Calculated properties

Crystal & Case & Method & Remark & 0 K thermochemical threshold energy [eV] \\
\hline
gas-phase DEA channel BF3(py) + e⁻ → BF3⁻ + py & py: pyridine & PBE0-D3(BJ)//ωB97X-D3(BJ) & not checked against measurements & 1.46 \\
gas-phase dissociative ionization e⁻ + ZnEt(NHMe) → Zn(NHMe) + C2H5⁺ + 2 e⁻ & - & ωB97M-V//ωB97X-D3(BJ) & not checked against measurements & 10.98 \\